Calculated properties

We ran LAK with a full core hole on r2SCAN geometries on an O atom (neighbours Ga at 1.91 Å (which has 5 O), In at 2.12 Å (6 O), In at 2.13 Å (5 O); 2.78 Å from the defect) at an O vacancy (charge 0; the missing O was bonded to 1 In and 2 Ga; nearest metals In at 1.5 Å, Ga at 1.8 Å, Ga at 2.5 Å, Ga at 3.4 Å and Ga at 3.7 Å) in amorphous indium gallium oxide with an atomic In:Ga ratio of 1:5 (remark: such values missed their lab check; a learned potential made the glass) and found that its shift of the onset of the O K-edge absorption (relative to the same atom without the defect) is -0.60 eV and its shift of the centroid of the O K-edge absorption (relative to the same atom without the defect) is 0.39 eV.
We ran LAK with a full core hole on r2SCAN geometries on an O atom (of a hydroxyl; neighbours Zn at 2.02 Å (which has 4 O), In at 2.15 Å (6 O), In at 2.46 Å (6 O); H at 0.969 Å; 0.97 Å from the defect) at interstitial H (charge +1; as a hydroxyl; nearest metals Zn at 2.4 Å, In at 2.6 Å, In at 2.7 Å, In at 2.8 Å and In at 2.8 Å) in non-crystalline InGaZnO4 formed by cooling at 3 kelvin per picosecond (remark: such values missed their lab check; a learned potential made the glass) and found that its shift of the onset of the O K-edge absorption (relative to the same atom without the defect) is 2.01 eV and its shift of the centroid of the O K-edge absorption (relative to the same atom without the defect) is 1.19 eV.
We ran r2SCAN with a full core hole on an O atom (neighbours Ga at 1.86 Å (which has 4 O), In at 2.03 Å (4 O), Zn at 2.07 Å (4 O); 2.88 Å from the defect) at an O vacancy (charge +2; the missing O was bonded to 4 In; nearest metals In at 2.2 Å, In at 2.5 Å, In at 2.6 Å, In at 2.7 Å and In at 3.1 Å) in a-In–Ga–Zn–O with cation ratio In:Ga:Zn = 3:1:1 (remark: such values missed their lab check; a learned potential made the glass) and found that its shift of the onset of the O K-edge absorption (relative to the same atom without the defect) is -1.27 eV and its shift of the centroid of the O K-edge absorption (relative to the same atom without the defect) is -0.26 eV.
We ran LAK with a full core hole on r2SCAN geometries on an O atom (neighbours Ga at 1.88 Å (which has 5 O), Zn at 2.04 Å (4 O), In at 2.18 Å (4 O), In at 2.25 Å (6 O); 2.43 Å from the defect) at an O vacancy (charge +2; the missing O was bonded to 2 In and 1 Zn; nearest metals In at 1.7 Å, In at 2.4 Å, Zn at 2.8 Å, Ga at 3.1 Å and Zn at 3.5 Å) in a-In–Ga–Zn–O with cation ratio In:Ga:Zn = 2:1:2 (remark: such values missed their lab check; a learned potential made the glass) and found that its shift of the onset of the O K-edge absorption (relative to the same atom without the defect) is -0.32 eV and its shift of the centroid of the O K-edge absorption (relative to the same atom without the defect) is -0.28 eV.
We ran r2SCAN with half a core hole on an O atom (neighbours Ga at 1.81 Å (which has 4 O), Zn at 1.89 Å (4 O), Ga at 1.90 Å (3 O); 2.96 Å from the defect) at an O vacancy (charge 0; the missing O was bonded to 1 Ga and 2 Zn; nearest metals Ga at 1.5 Å, Zn at 1.8 Å, Zn at 2.1 Å, Ga at 2.8 Å and Ga at 3.3 Å) in amorphous Ga-Zn oxide (Ga:Zn = 1:1) (remark: such values missed their lab check; a learned potential made the glass) and found that its shift of the onset of the O K-edge absorption (relative to the same atom without the defect) is -0.98 eV and its shift of the centroid of the O K-edge absorption (relative to the same atom without the defect) is -0.13 eV.
We ran r2SCAN with half a core hole on an O atom (neighbours Zn at 1.84 Å (which has 3 O), Zn at 1.89 Å (4 O), In at 2.02 Å (5 O); 3.56 Å from the defect) at an O vacancy (charge 0; the missing O was bonded to 1 In and 3 Zn; nearest metals Zn at 1.7 Å, In at 2.4 Å, Zn at 2.4 Å, Zn at 2.7 Å and Zn at 3.0 Å) in amorphous indium zinc oxide with an atomic In:Zn ratio of 1:2 (remark: such values missed their lab check; a learned potential made the glass) and found that its shift of the onset of the O K-edge absorption (relative to the same atom without the defect) is 0.09 eV and its shift of the centroid of the O K-edge absorption (relative to the same atom without the defect) is 0.11 eV.
When an O atom (neighbours In at 2.06 Å (which has 5 O), In at 2.09 Å (4 O), In at 2.14 Å (6 O); 3.53 Å from the defect) at an O vacancy (charge +2; the missing O was bonded to 3 In; nearest metals In at 2.5 Å, In at 2.6 Å, In at 2.9 Å, Ga at 3.1 Å and In at 3.2 Å) in amorphous indium gallium oxide with an atomic In:Ga ratio of 3:1 is calculated with LAK with a full core hole on r2SCAN geometries (remark: such values missed their lab check; a learned potential made the glass; includes a lasting rearrangement of the glass), the shift of the onset of the O K-edge absorption (relative to the same atom without the defect) is -0.26 eV and the shift of the centroid of the O K-edge absorption (relative to the same atom without the defect) is -0.09 eV.
We ran LAK with a full core hole on r2SCAN geometries on an O atom (neighbours Zn at 1.96 Å (which has 4 O), Zn at 1.98 Å (4 O), Zn at 2.13 Å (4 O), In at 2.17 Å (5 O); 2.84 Å from the defect) at an O vacancy (charge 0; the missing O was bonded to 4 Zn; nearest metals Zn at 1.7 Å, Zn at 1.9 Å, Zn at 2.1 Å, Zn at 2.8 Å and Zn at 2.9 Å) in amorphous indium zinc oxide with an atomic In:Zn ratio of 1:5 (remark: such values missed their lab check; a learned potential made the glass; it may ionize in a larger cell) and found that its shift of the onset of the O K-edge absorption (relative to the same atom without the defect) is 0.22 eV and its shift of the centroid of the O K-edge absorption (relative to the same atom without the defect) is 0.02 eV.